First-principles data

- CdCN2 (space group R-3m), +1.5% uniaxial strain along [11-20], other dimensions held: GGA-PBEsol (remark: without LO-TO splitting) maximum zone-center phonon frequency (no LO-TO splitting) 2006 1/cm